At the MACE-MPA-0 (machine-learned potential) level, the (100) surface plane of orthorhombic Ag<sub>4</sub>Cu (space group Cmcm) (7.9 Å thick) shows a surface energy of 0.83 J/m^2. At the HSE06 hybrid DFT level, a neutral I interstitial in SrI4 (space group P-1) (30-atom cell) shows a largest displacement magnitude among host-lattice atoms of 2.151 angstrom. At the r2SCAN meta-GGA level, a H-for-O substitution in double perovskite Ba<sub>2</sub>MgO<sub>6</sub>U (substituted fraction x = 1/18) shows a total magnetization of the cell of 1 μB and a max. atomic spin moment m<sub>s</sub> of 0.660 μB. At the DFT (PBEsol) level, the (11-20) surface of BaSr2Mg2In2 (space group R-3m) (7.8 Å film) shows a surface energy of 0.64 J/m^2. According to DFT-LDA, the (001) surface plane of orthorhombic MgNb<sub>2</sub>S<sub>4</sub> (space group Pnnm) (8.4 Å thick) has a calculated band gap E<sub>g</sub> of 0.00 eV. At the r2SCAN meta-GGA level, the (010) surface of LaCoC (space group P21/c) (9.3 Å film) shows a surface energy of 1.31 J/m^2. At the HSE06 hybrid DFT level, a S-for-O substitution (3-fold site) in orthorhombic GeO<sub>8</sub>Zr<sub>3</sub> (space group Fmm2) (substituted fraction x = 1/16) shows an energy of substitution of 4.89 eV. According to BEEF-vdW, the (11-20) surface plane of rhombohedral Ba<sub>2</sub>PtSi (space group R3m) (6.5 Å thick) (remark: doubtful: it includes the strain energy of another functional's geometry) has a surface energy of 0.52 J/m^2. At the DFT-LDA level, a neutral Sc antisite on the Ir site in cubic CoIrScTi (space group F-43m) (32-atom simulation cell) shows a density of electronic states g(E) within roughly 0.4 eV on either side of the Fermi level of 0.876 states/eV per atom, a total magnetization of the cell of 0.000 μB and a max. atomic spin moment m<sub>s</sub> of 0.000 μB. According to DD-r2SCANH, trigonal AsFrO<sub>6</sub>Te (space group P312) has a calculated widest band gap in the vicinity of the Fermi level of 6.404 eV and a calculated E<sub>gap</sub> (HOMO-LUMO) of 6.404 eV. At the DFT (PBEsol) level, MnV5B8 (space group C2) shows a V/N of 8.2 Å^3/atom. According to MACE-MPA-0 (machine-learned potential), a Cl-for-P substitution in chalcopyrite cadmium germanium diphosphide (substituted fraction x = 1/16) has an energy of substitution of -0.27 eV. At the r2SCAN50 level, monoclinic BeMg<sub>5</sub>S<sub>3</sub>Te<sub>3</sub> (space group Cm) shows a strong optical absorption onset E<sub>onset</sub> at 10 μm⁻¹ of 6.380 eV, a power reflection coefficient at 589 nm of 11.43 %, a RI at 589 nm of 2.022, an optical extinction coefficient at a wavelength of 589 nm of 0.000, a RI at 193 nm of 2.896 and an optical extinction coefficient at a wavelength of 193 nm of 0.165. At the r2SCAN meta-GGA level, cubic Cu<sub>4</sub>MgZr (space group F-43m) shows a density of electronic states g(E) within roughly 0.4 eV on either side of the Fermi level of 0.451 states/eV per atom. At the r2SCAN+SOC level, a neutral missing Cd atom in tetragonal ordered Mg<sub>0.5</sub>Cd<sub>0.5</sub>S (space group P-4m2) (32-atom simulation cell) shows a total magnetization of the cell of 1.994 μB, a max. atomic spin moment m<sub>s</sub> of 0.250 μB and a magnitude of the largest atomic orbital magnetic moment of 0.004 μB. At the r2SCAN meta-GGA level, a neutral Ge vacancy in BaZn2AlGe (space group I4mm) (25-atom cell, from the pure elements) (remark: doubtful) shows a defect formation enthalpy ΔH<sub>f</sub> of 1.81 eV.